Simulation summary

formula & space group & functional & volume [Å³ per atom] \\
\hline
Pd$_3$NiPtZr & R3m & DFT-r2SCAN & 15.3 \\
ZrGd$_2$O$_5$ & Cmcm & rigid-ion Morse (force field) & 16.3 \\
Ta$_3$ZrMg$_5$ & Imm2 & DFT-PBEsol & 20.1 \\
Ga$_4$CdSb$_4$S & Cm & DFT-HSE06 & 28.3 \\